{"compound": "Cs₂SnI₆ (cesium tin(IV) iodide)", "space_group": "#225", "system": "(111) slab, 20.9 Å film", "method": "PBEsol", "conduction band minimum below the vacuum level [eV]": 5.37}
{"compound": "Cd₂SeTe", "space_group": "#156", "system": "(11-20) slab, 4.4 Å film", "method": "r2SCAN", "conduction band minimum below the vacuum level [eV]": 3.39}
{"compound": "monoclinic KO₃Cl", "system": "(010) slab, 8.4 Å film", "method": "PBE0@PBE", "conduction band minimum below the vacuum level [eV]": 0.64}
{"compound": "In2GaN3", "space_group": "I-4m2", "system": "(100) surface, 5.2 Å film", "method": "PBE", "conduction band minimum below the vacuum level [eV]": 4.69}
{"compound": "Ga₂S₃ (gallium(III) sulfide)", "space_group": "#44", "system": "(100) slab, 5.4 Å film", "method": "PBEsol+D3", "conduction band minimum below the vacuum level [eV]": 3.98}
{"compound": "In₄Se₃S", "space_group": "#8", "system": "nanosheet, 1 layer", "method": "r²SCAN+D3(BJ)", "remark": "doubtful", "conduction band minimum below the vacuum level [eV]": 4.20}
{"compound": "InGaPAs", "space_group": "Cm", "system": "(010) surface, 8.2 Å film", "method": "PBE", "conduction band minimum below the vacuum level [eV]": 3.89}
{"compound": "AlGa₂AsSb₂", "space_group": "#156", "system": "(11-20) slab, 4.3 Å film", "method": "revPBE", "conduction band minimum below the vacuum level [eV]": 3.38}
{"compound": "BiSbSeTe₂", "system": "nanosheet", "method": "HSE06@PBE", "remark": "doubtful", "conduction band minimum below the vacuum level [eV]": 3.90}
{"compound": "ZnCdSeTe", "space_group": "#160", "system": "(11-20) slab, 8.6 Å film", "method": "WC", "conduction band minimum below the vacuum level [eV]": 4.05}
{"compound": "YGaO3", "space_group": "C2/m", "system": "(001) surface, 18.1 Å film", "method": "PBEsol", "conduction band minimum below the vacuum level [eV]": 5.02}
{"compound": "GaAlIn₃N₂As₃", "space_group": "#8", "system": "(010) slab, 7.8 Å film", "method": "LDA", "conduction band minimum below the vacuum level [eV]": 4.49}
{"compound": "BiMgK", "system": "film with its surfaces parallel to the (100) planes, about 7 Å thick (on the ordered crystal's own axes), with In for the outermost K", "method": "r2SCAN", "conduction band minimum below the vacuum level [eV]": 4.31}
{"compound": "In2TeS", "system": "sheet", "method": "HSE06", "conduction band minimum below the vacuum level [eV]": 3.45}
{"compound": "CdHgSTe", "space_group": "#156", "system": "(11-20) slab, 8.7 Å film", "method": "WC", "conduction band minimum below the vacuum level [eV]": 3.86}
{"compound": "Ge₃N₄ (germanium nitride)", "system": "film with its surfaces parallel to the (0001) planes, about 8 Å thick, with Sb for the outermost N", "method": "PBEsol", "conduction band minimum below the vacuum level [eV]": 4.46}